Within PBEsol, the strontium aluminum tantalum selenide Sr2AlTaSe6 (space group C2/m) is found to have a theoretical density of 5.812 g/cm3, a mean distance to the closest neighbouring atom of 2.631 Å, an a-axis length of 12.06 Å, a b-axis lattice constant of 6.980 Å, a unit-cell parameter c of 7.169 Å and an interaxial angle β in the conventional cell of 125.8 deg.
Within SevenNet-l3i5 (machine-learned potential), Hg5Se2Te3 (space group R3m) (+3% biaxial strain in the (001) plane, other dimensions held) is found to have an E(ε) − E(0) of 15.83 meV per atom and a mean biaxial stress (tension positive) of 2.289 GPa.
the rubidium manganese hydride RbMnH3 (space group Pm-3m) was studied in r2SCAN, where its magnetic moment equals 0.00 μB/atom.
Within PBE+U, EuCo6Si6 (space group Immm) is found to have an a-axis length of 4.948 Å, a b-axis lattice constant of 7.682 Å and a unit-cell parameter c of 8.592 Å.
A 2D slab of CrOCl was studied in HSE06, where its ionization energy equals 7.53 eV.
A 2D slab of tantalum molybdenum sulfide TaMoS4 (+3% biaxial strain in its plane) was studied in PET-OMat-S (machine-learned potential), where its E(ε) − E(0) equals 23.62 meV per atom and its mean normal membrane stress (tension positive) equals 3.848 N/m.
Within r2SCAN, the hafnium zirconium oxide Hf3ZrO8 (space group P-42m) (-3% uniaxial strain along [001], other dimensions held) (remark: doubtful: two programs disagree under PBEsol) is found to have an orientationally averaged effective hole mass (harmonic average) of 1.927 mₑ, an E(ε) − E(0) of 10.86 meV per atom and a uniaxial stress (tension positive) of -11.02 GPa.
L10 FePd (space group P4/mmm) (at 10 GPa) was studied in PBEsol, where its volume equals 12.6 Å³ per atom.
Within PBEsol, the chromium molybdenum oxide CrMoO6 (space group P4/mmm) (remark: doubtful) is found to have a largest local spin magnetic moment μ_spin of 0.000 μB.
Within PBEsol+U, Ti4In2CO (space group P-3m1) is found to have an electronic DOS in a window of about ±0.2 eV centered on the Fermi energy of 0.515 states/eV per atom.
Within LDA, Sr2Pb2O3S (space group Fmm2) (+1.6% biaxial strain in the (001) plane, other dimensions held) is found to have a calculated energy gap of 0.60 eV.
Within r2SCAN, YCd4PO4 (space group P4/mmm) (+1.6% biaxial strain in the (001) plane) is found to have an E(ε) − E(0) of 5.824 meV per atom and a mean biaxial stress (tension positive) of 3.438 GPa.